Computed values

gaseous CF2ClCF2Cl, name: 1,2-dichlorotetrafluoroethane by ωB97X-D3(BJ) => C–Cl bond length 1.754 Å, C–F bond length 1.337 Å, C–C interatomic distance 1.557 Å